formula	space group	method	remark	lowest optical phonon at the zone centre (negative if imaginary) [cm⁻¹]
HgCd2S2Se	R3m	Stillinger-Weber (force field)	-	54.75
Hf4Mo	R-3m, #166	PET-OMat-S (machine-learned potential)	-	68.68
BeHgZn2Te4	R3m	PET-OMAD-S (machine-learned potential)	-	19.35
Zr3Nb3Ir2	Pmm2	HSE06	-	111.8
CsAsH4	C2, #5	PET-OMat-S (machine-learned potential)	doubtful: it relaxed to a cell whose proportions differ from the given one's by over 8%	-171.1
Ag9Zn	P4/m, #83	SevenNet-0 (machine-learned potential)	-	60.09
MgZnGaAl2	I4mm, #107	PET-OMAD-S (machine-learned potential)	-	94.65
C14H10As4	P-1, #2	rVV10	-	50.67
SnZn3S2Se2	Cmm2, #35	PBEsol+D3(BJ)	doubtful: it relaxed to a cell whose proportions differ from the given one's by over 8%	51.67
Y3InN	Pm-3m, #221	PBEsol	-	113.2
Ti4MoGeSi2	Imm2, #44	PBEsol	-	45.41
FePt4Zn	P4/mmm, #123	r2SCAN	-	55.59